r2SCAN linear response run on Mn2FeNi9 (#164), transition: Curie finished: MFA Curie temperature from linear-response Jij = 1972 K, θCW (linear response) = 1971 K, spin-wave bandwidth (linear response) = 257 meV